Simulation summary

formula & symmetry & case & method & remark & result \\
\hline
B2 W$_{0.5}$Mo$_{0.5}$ & Pm$\bar{3}$m & - & PBEsol+DMFT & - & largest persistent d-electron local moment in the paramagnet 0.073 Bohr magnetons; largest instantaneous d-shell magnetic moment 1.714 Bohr magnetons \\
Zn$_2$Au$_4$Ce & I4/mmm & - & r²SCAN & - & density of states within about 0.2 eV of the Fermi energy 0.539 states/eV per atom; spin polarization ratio near the Fermi energy 25.29 %; largest single-site spin moment (m$_{max}$) 0.891 Bohr magnetons \\
Pt$_2$TiS$_2$Se$_4$ & P$\bar{3}$m1 & I at the Se position (site 1 of 2), substituted fraction x = 1/16 & r2SCAN+D3(BJ) & - & density of states within about 0.4 eV of the Fermi energy 0.410 states/eV per atom \\
MnCo3Ga2 & Cmmm & (010) surface, 5.9 Å film & PBEsol & - & electron work function 4.84 eV \\
Y$_4$S$_3$O$_4$ & Amm2 & neutral vacancy on the Y sublattice (site 1 of 3), 33-atom host supercell & r²SCAN & doubtful: the moment doesn't fit the electron count, so bands are partly filled on this k-mesh & M$_{tot}$ per cell 1.525 Bohr magnetons; largest single-site spin moment (m$_{max}$) 0.500 Bohr magnetons \\
In$_4$CuPd & P4/mmm & - & PET-OMat-S (machine-learned potential) & - & bulk elastic modulus 62 GPa \\
MgSc2Sn & P4/mmm & Sb substituting for Sn, 1 in 8 & r2SCAN+SOC & - & density of states within about 0.4 eV of the Fermi energy 0.926 states/eV per atom \\
Y$_3$Si$_4$ & Cmcm & Ge at the Si position (next to 2 Si), substituted fraction x = 1/16 & r²SCAN & doubtful: it includes the strain energy of another functional's geometry & substitution energy E$_{sub}$ -0.11 eV \\
KBaSb & P63/mmc & (11-20) surface, 11.9 Å film & rMGGAC & - & VBM depth below vacuum 2.68 eV \\
PbMgAsO4F & C2/c & - & HSE06 & - & m$_e$* 0.93 m0 \\
CuNiZrSi$_2$ & I$\bar{4}$m2 & Nb at the Zr position, substituted fraction x = 1/5 & LDA & doubtful: it includes the strain energy of another functional's geometry & substitution energy E$_{sub}$ 1.42 eV \\
CuRh$_3$Mg$_4$ & I4/mmm & - & PBEsol & - & E$_{form}$ -0.35 eV per atom \\
(010)-oriented AlGa$_2$B$_2$As$_5$ surface & Cm & film thickness 7.4 Å & HISS & - & VBM depth below vacuum 5.81 eV \\
Ir$_2$Zr$_2$La & I4/mmm & - & r²SCAN & - & lattice constant a 4.564 Å; unit-cell edge length c 10.96 Å \\
K$_4$As$_3$PH$_4$ & P1 & - & PET-MAD-S 1.6 (machine-learned potential) & - & volume 27.1 Å³/atom \\
ordered InGa$_{0.5}$Al$_{0.5}$Se$_3$ & C2/c & - & HSE06 & - & lattice constant a 12.12 Å; lattice parameter b 16.51 Å; unit-cell edge length c 6.253 Å; crystal density 4.946 g/cm3; average nearest-neighbor distance ⟨d$_{NN}$⟩ 2.513 Å; ∠(a, c) of the conventional cell 120.8 degrees \\